Simulation summary

| crystal | symmetry | system | theory | remark | result | experiment |
|---|---|---|---|---|---|---|
| Ga4O | P-43m | - | DFT (LDA) | - | N(E) within ~0.2 eV of E_F 0.576 states/eV per atom | - |
| Pb2HfTiO6 (lead hafnium titanium oxide) | P4/mmm, No. 123 | at 1.5 gigapascals | DFT (PBEsol) | - | V/N 13 A^3/atom | - |
| SnMg2SiAs4 | C2, No. 5 | - | revTPSS | doubtful: it includes the strain energy of another functional's geometry | formation enthalpy -0.3 eV atom⁻¹ | - |
| PbCaTi2O6 (lead calcium titanium oxide) | P4/mmm, No. 123 | - | DFT (PBE) | - | unit-cell edge length a 3.923 Å; c-axis length 7.859 Å; D_calc 6.026 g cm⁻³; average nearest-neighbor distance 2.111 Å; smallest first-neighbour distance of oxygen 1.922 Å; first-shell O bond distance (max.) 2.008 Å | - |
| Ba2ZrTiO6 (barium zirconium titanium oxide) | Fm-3m, No. 225 | +1.5% uniaxial deformation along [110], cell otherwise fixed | DFT (PBEsol) | - | softest optical mode frequency at q = 0 (negative if unstable) 74.37 cm-1 | - |
| titanium orthosilicate | I-4, No. 82 | at the lattice parameters of SnSiO4 | DFT (PBE) | without LO-TO splitting | highest-frequency Γ mode without LO–TO splitting 1019 cm-1 | - |
| Mo7CrN8 | Cm | - | DFT (PBE) | - | V/N 10 A^3/atom | - |
| LuSi2NbO8 | I-4m2, No. 119 | - | DFT (PBE) | doubtful | effective mass of electrons 2.26 m₀ | - |
| PtPd4 intermetallic | R-3m, No. 166 | uniaxial strain ∥ [0001]: +1% | DFT (PBEsol) | - | N(E) within ~0.2 eV of E_F 1.999 states/eV per atom; strain energy 0.924 meV per atom; uniaxial stress (tension positive) 2.088 GPa | - |
| aluminum nitride | F-43m, No. 216 | (110) biaxial strain, ε = -0.8% | PET-OMAD-S (machine-learned potential) | - | strain energy 1.864 meV per atom; mean in-plane stress σ_∥ (positive = tensile) -3.518 GPa | - |
| Sc4O3S3 | P2/m, No. 10 | at 4 gigapascals | hybrid DFT (HSE06) | - | calculated smallest direct gap 0.882 eV | - |
| ordered PbTe0.75Se0.25 | Pm-3m, No. 221 | uniaxial strain ∥ [110]: -1% | DFT (LDA) | - | calculated E_gap 0.0 eV | - |
| Ca2ZrSnO6 | P4/mmm | at 10 GPa | HSEsol | - | calculated smallest direct gap 5.162 eV | - |
| B1 lead telluride | - | - | B3LYP | - | calculated E_gap 1.8 eV | band gap 0.31 eV (direct) |
| FeZr2Se2S2 | Cm, No. 8 | (001) biaxial strain, ε = +1% | DFT (PBEsol) | - | magnetization M 0.3 Bohr magnetons per atom | - |
| Ti2SiGeO8 | Immm, No. 71 | (001) biaxial strain, ε = +1% | DFT (r2SCAN) | - | V/N 10 A^3/atom | - |